First-principles data

| Compound | Symmetry | Case | Theory | Remark | Result | experiment |
|---|---|---|---|---|---|---|
| intermetallic Ni3IrPt4 | I4/mmm | - | SevenNet-l3i5 (machine-learned potential) | - | elastic stiffness constant C44 116.0 GPa; VRH Poisson's ratio 0.351; v_L (polycrystal) 4.598 km s⁻¹; transverse wave speed c_T in a polycrystalline solid 2.203 km s⁻¹; Debye temperature from elastic constants 306.8 K | - |
| intermetallic MoPt4 | I4/m | - | PET-MAD-S 1.6 (machine-learned potential) | - | elastic stiffness constant C44 133.4 GPa; VRH Poisson's ratio 0.307; v_L (polycrystal) 4.520 km s⁻¹; transverse wave speed c_T in a polycrystalline solid 2.384 km s⁻¹; Debye temperature from elastic constants 320.2 K | - |
| BrFeLaNb2O7 | P4/mmm | - | PET-OMat-S (machine-learned potential) | - | elastic stiffness constant C44 29.52 GPa; VRH Poisson's ratio 0.329; v_L (polycrystal) 6.254 km s⁻¹; transverse wave speed c_T in a polycrystalline solid 3.155 km s⁻¹; Debye temperature from elastic constants 420.3 K | - |
| Hf2S4Se6Sn3 | P3m1 | - | PET-OMat-S+D3(BJ) (machine-learned potential) | - | elastic stiffness constant C44 6.78 GPa; VRH Poisson's ratio 0.276 | - |
| CaF2-type NiSi2 | - | - | DFT-LDA | - | elastic stiffness constant C44 78.86 GPa; VRH Poisson's ratio 0.352; v_L (polycrystal) 6.923 km s⁻¹; transverse wave speed c_T in a polycrystalline solid 3.305 km s⁻¹; Debye temperature from elastic constants 473.4 K | - |
| titanium niobium chromium nitride Ti2Nb2CrN5 | R-3m | R-3m ordering, 43% unlike pairs | MACE-MPA-0 (machine-learned potential) | - | elastic stiffness constant C44 171.6 GPa; highest zone-center phonon frequency of the computed cell 560.5 cm-1; relative energy vs. the R-3m ordering with 29% heteroatomic pairs 2.566 meV/atom; VRH Poisson's ratio 0.305; v_L (polycrystal) 8.008 km s⁻¹; transverse wave speed c_T in a polycrystalline solid 4.239 km s⁻¹ | - |
| zirconium cadmium carbide Zr2CdC | P63/mmc | - | PET-OMat-S (machine-learned potential) | - | elastic stiffness constant C44 32.73 GPa; VRH Poisson's ratio 0.270; v_L (polycrystal) 4.947 km s⁻¹; transverse wave speed c_T in a polycrystalline solid 2.775 km s⁻¹; Debye temperature from elastic constants 347.6 K | - |
| pseudocubic P4Si3 | P-43m | - | r2SCAN meta-GGA | - | elastic stiffness constant C44 78.20 GPa; VRH Poisson's ratio 0.188; v_L (polycrystal) 7.852 km s⁻¹; transverse wave speed c_T in a polycrystalline solid 4.868 km s⁻¹; Debye temperature from elastic constants 602.1 K | - |
| niobium carbide NbC | Fm-3m | in the unit cell of HfC | r2SCAN meta-GGA | - | elastic stiffness constant C44 157.6 GPa; VRH Poisson's ratio 0.196; v_L (polycrystal) 7.846 km s⁻¹; transverse wave speed c_T in a polycrystalline solid 4.825 km s⁻¹; Debye temperature from elastic constants 684.2 K | unstrained NbC (Fm-3m): Debye temperature = 761 K (calorimetric, per gram-atom basis, average or preferred value, low-temperature heat capacity); unstrained NbC (cubic, Fm-3m): Poisson's ratio = 0.22 (293 K); unstrained NbC (rock salt, Fm-3m): C44 = 150 GPa (single crystal) |
| titanium molybdenum vanadium nitride TiMo3V2N6 | P3m1 | - | PET-OMat-S (machine-learned potential) | - | elastic stiffness constant C44 246.5 GPa; VRH Poisson's ratio 0.231; v_L (polycrystal) 8.914 km s⁻¹; transverse wave speed c_T in a polycrystalline solid 5.271 km s⁻¹; Debye temperature from elastic constants 818.7 K | - |
| intermetallic La2AgGa | Fm-3m | - | DFT (PBEsol) | - | elastic stiffness constant C44 27.04 GPa; VRH Poisson's ratio 0.373; v_L (polycrystal) 3.286 km s⁻¹; transverse wave speed c_T in a polycrystalline solid 1.478 km s⁻¹; Debye temperature from elastic constants 167.2 K | - |
| GeOs2PY | I4mm | - | MACE-MPA-0 (machine-learned potential) | - | elastic stiffness constant C44 49.86 GPa; VRH Poisson's ratio 0.313; v_L (polycrystal) 4.698 km s⁻¹; transverse wave speed c_T in a polycrystalline solid 2.449 km s⁻¹; Debye temperature from elastic constants 318.0 K | - |
| MoS2Te2Ti | P-6m2 | in the unit cell of HfMoS2Te2 | rev-vdW-DF2 | doubtful: a control may not isolate what it is meant to, or may not be quite as described | elastic stiffness constant C44 6.86 GPa | - |
| calcium indium oxide Ca3In4O9 | R32 | - | SevenNet-l3i5 (machine-learned potential) | - | elastic stiffness constant C44 20.86 GPa; VRH Poisson's ratio 0.357; v_L (polycrystal) 5.742 km s⁻¹; transverse wave speed c_T in a polycrystalline solid 2.708 km s⁻¹; Debye temperature from elastic constants 373.8 K | - |
| intermetallic Co3CuAl3 | R3m | - | PET-OMat-S (machine-learned potential) | - | elastic stiffness constant C44 60.14 GPa; VRH Poisson's ratio 0.304; v_L (polycrystal) 5.950 km s⁻¹; transverse wave speed c_T in a polycrystalline solid 3.157 km s⁻¹; Debye temperature from elastic constants 450.3 K | - |
| intermetallic RuRh3Co2 | P3m1 | - | PET-OMat-S (machine-learned potential) | - | elastic stiffness constant C44 109.4 GPa; VRH Poisson's ratio 0.262; v_L (polycrystal) 5.989 km s⁻¹; transverse wave speed c_T in a polycrystalline solid 3.399 km s⁻¹; Debye temperature from elastic constants 476.9 K | - |
| MgCdSe2 | P-6m2 | - | PET-MAD-S 1.6 (machine-learned potential) | - | elastic stiffness constant C44 23.66 GPa; VRH Poisson's ratio 0.370; v_L (polycrystal) 3.934 km s⁻¹; transverse wave speed c_T in a polycrystalline solid 1.789 km s⁻¹; Debye temperature from elastic constants 202.3 K | - |
| S2Sc4Se | R-3m | - | SevenNet-0 (machine-learned potential) | - | elastic stiffness constant C44 31.13 GPa; VRH Poisson's ratio 0.322; v_L (polycrystal) 4.903 km s⁻¹; transverse wave speed c_T in a polycrystalline solid 2.510 km s⁻¹; Debye temperature from elastic constants 304.9 K | - |
| hafnium nickel germanide HfNiGe | P4/nmm | - | MACE-MPA-0 (machine-learned potential) | - | elastic stiffness constant C44 72.03 GPa; VRH Poisson's ratio 0.299; v_L (polycrystal) 4.704 km s⁻¹; transverse wave speed c_T in a polycrystalline solid 2.517 km s⁻¹; Debye temperature from elastic constants 333.6 K | - |
| intermetallic NbCu | P4/mmm | - | MACE-MPA-0 (machine-learned potential) | - | elastic stiffness constant C44 94.78 GPa; VRH Poisson's ratio 0.356; v_L (polycrystal) 5.117 km s⁻¹; transverse wave speed c_T in a polycrystalline solid 2.422 km s⁻¹; Debye temperature from elastic constants 327.5 K | - |
| Al3In2P2Sb3 | R3m | - | PET-MAD-S 1.6 (machine-learned potential) | - | elastic stiffness constant C44 25.16 GPa; VRH Poisson's ratio 0.286; calculated Vickers hardness (empirical relation) 4.178 GPa; v_L (polycrystal) 4.569 km s⁻¹; transverse wave speed c_T in a polycrystalline solid 2.503 km s⁻¹; Debye temperature from elastic constants 274.4 K | - |
| Li3SbO4 | I4/mmm | - | PET-OMat-S (machine-learned potential) | - | elastic stiffness constant C44 81.36 GPa; VRH Poisson's ratio 0.175; v_L (polycrystal) 6.689 km s⁻¹; transverse wave speed c_T in a polycrystalline solid 4.197 km s⁻¹; Debye temperature from elastic constants 648.4 K | - |
| C2Hf3MoN2 | R-3m | - | PET-OMat-S (machine-learned potential) | - | elastic stiffness constant C44 174.8 GPa; VRH Poisson's ratio 0.254; v_L (polycrystal) 6.123 km s⁻¹; transverse wave speed c_T in a polycrystalline solid 3.518 km s⁻¹; Debye temperature from elastic constants 514.5 K | - |
| CoCuP | F-43m | on the lattice of CoCuAs | DFT (PBEsol) | - | elastic stiffness constant C44 52.68 GPa; largest single-site spin moment (m_max) 0.000 μ_B; VRH Poisson's ratio 0.293; v_L (polycrystal) 5.025 km s⁻¹; transverse wave speed c_T in a polycrystalline solid 2.719 km s⁻¹; Debye temperature from elastic constants 378.8 K | - |